When a neutral Ti-on-Ga antisite in Ti4GaSiC2 (P-6m2) (32-atom cell) is calculated with r2SCAN, the average DOS within approximately ±0.4 eV of the Fermi level is 0.465 states/eV per atom.